First-principles data

Formula & Space group & Theory & Result \\
\hline
Ti₂CaSb₂O & P4/mmm & r2SCAN meta-GGA & Ti 3d orbital occupancy per atom 2.7; band center ε_3d − E_F of occupied Ti states -2.53 eV; Sb 5s orbital occupancy per atom 1.7; band center ε_5s − E_F of occupied Sb states -9.63 eV; Sb 5p orbital occupancy per atom 4.2; band center ε_5p − E_F of occupied Sb states -2.78 eV \\
GaInSiF₆ & P3m1 & HSE06 hybrid DFT & calculated lowest direct bandgap 5.24 eV; bandgap calculated with spin–orbit coupling (SOC) 5.18 eV \\